Simulation summary

According to LDA on r²SCAN+rVV10 geometries, a free-standing (001) film of 6 cation layers cut from polar orthorhombic (Pca21) HfO2 (polar axis c, 1×2 cell, with 2 × (OH⁻ added on the positive face and H⁺ added on the negative face), doped with 1 Ta for Hf and 1 N for O per 52 Å² cell, dopants in the outermost cation layer at the polarization's negative face) (remark: the same calculation in r2SCAN+rVV10 missed its lab check; includes a lasting rearrangement of the host) has a segregation energy from the film's middle (negative if favorable) of -1.047 eV per Ta.